Mg$_{4}$La$_{5}$Y$_{3}$ intermetallic (space group I4/mmm, tetragonal) by DFT-r2SCAN → DOS within ~0.4 eV of E$_{F}$ 1.158 states/eV per atom, maximum zone-centre vibrational frequency of the computational cell 212.9 1/cm, mixing energy relative to MgLa$_{2}$ and MgY$_{2}$ in the P4/mmm structure -2.503 meV atom⁻¹
VCr3B2 (space group Fmm2) by r2SCAN+rVV10 → theoretical energy gap 0.0 eV
In$_{2}$AlNSb$_{2}$ (space group I$\bar{4}$m2, tetragonal) by DFT-PBEsol → ΔH$_{f}$ 0.2 eV/atom
Sc$_{3}$Zn$_{2}$Sn intermetallic (space group P4/mmm, tetragonal) by DFT-r2SCAN → DOS within ~0.2 eV of E$_{F}$ 0.605 states/eV per atom, directionally averaged bare plasma frequency 2.929 eV, basal-plane Drude plasma energy ħω_p 3.305 eV, intraband plasma frequency ω$_{p}$ (E ∥ c) 1.972 eV, bulk resistivity × MFP, directional mean 22.80 10⁻¹⁶ Ω m², in-plane ρλ product 19.01 10⁻¹⁶ Ω m²